Calculated properties

Formula; Symmetry; System; Theory; Result
hexagonal Li2MgAs2; P6_3mc; -; r2SCAN+rVV10; cell volume per atom 19.7 Å^3/atom
cubic Mo(N3)3; Pm-3m; -; PBEsol; "volumetric mass density 1.43 g/cc; E_compound − E_competing phases 488 meV atom⁻¹; total density of states (TDOS) at E_F 0.20 per eV per atom"
monoclinic Y2MgSnO6; P2_1/c; treated as non-magnetic; r2SCAN+U+rVV10; volumetric mass density 5.85 g/cc
monoclinic Sc3Hf4N8 (010) surface; C2/m; -; r2SCAN; surface energy σ 1.38 J/m2
rhombohedral MgBe10C4N2; R-3m; -; r2SCAN; K_0 201 GPa
tetragonal Ca2OSe; P4/nmm; -; r2SCAN; "volumetric mass density 3.38 g/cc; cohesive energy per atom 5.02 eV/atom"
cubic Co4Pd12S7 (110) surface; I-43m; -; r2SCAN; electron work function 5.25 eV
orthorhombic Cu2TiO5; Imma; -; r2SCAN; "volumetric mass density 4.39 g/cc; E_compound − E_competing phases 181 meV atom⁻¹; cohesive energy per atom 4.79 eV/atom"
orthorhombic Al5BiP4; Pmm2; -; r2SCAN+rVV10; E_form -0.54 eV/atom
monoclinic Cd7Cr22S40; C2; -; r2SCAN; E_form -0.99 eV/atom
tetragonal Ti2W8Mn5 (110) surface; P4_2/mnm; -; r2SCAN; surface energy σ 2.74 J/m2
Sc2Mn5; P1; -; r2SCAN; "volumetric mass density 5.11 g/cc; E_compound − E_competing phases 12 meV atom⁻¹; cohesive energy per atom 3.57 eV/atom; total density of states (TDOS) at E_F 0.69 per eV per atom"